Simulation summary

At the transition-state theory on rev-vdW-DF2//r²SCAN+rVV10 level, the reaction GeH4(g) → GeH3* + H* (dissociative adsorption) at neighbouring atoms of two dimers in one row (bare Si and bare Si) on bare Si(001)-2×1 surface (surface cell area 2.36 nm²) (remark: r2SCAN+rVV10 missed its lab check on barriers) shows a lg(k/s⁻¹), adsorbed state → TS, at 800 °C of 11.1 and a lg(k/s⁻¹), adsorbed state → TS, at 1000 °C of 11.3.